First-principles data

## freestanding HfO2 membrane with (001) faces and 6 cation layers, derived from the centrosymmetric Pbcn polymorph, indexed on a 4.9 × 5.7 × 5.2 Å cell, with 2 H2O taken up on each face per 28 Å² cell
r2SCAN+rVV10 results
remark: this method missed its lab check
surface energy (mean of both faces, relative to the crystal and free H2O at 0 K): -0.21 J/m²
energy change from the bare film (per H2O taken up, negative if favorable): -1.949 eV

## a free-standing (110) film of 8 cation layers cut from tetragonal (P42/nmc) ZrO2, indexed on a 3.6 × 3.6 × 5.2 Å cell, in-plane lattice relaxed, with areas as cut, bare
LDA on r2SCAN+rVV10 geometries results
remark: not checked against measurements
surface energy (mean of both faces): 1.84 J/m²
energy relative to the bulk monoclinic (P21/c) phase: 435.0 meV per cation
energy of the crystal that it was cut from relative to the bulk monoclinic (P21/c) phase: 54.7 meV per cation
magnitude of the difference between its faces' vacuum levels: 0.01 eV